Calculated properties

sarabauite CaSb10O10S6, (001) facet, outermost layer O, subsurface S, from the bulk band edges by HSE -> E_vac − E_VBM 6.2 eV
hexagonal HfRuSi (space group P-62m, no. 189), (11-21) facet, outermost layer 2 Si, subsurface 2 Hf by r²SCAN -> workfunction 4.3 eV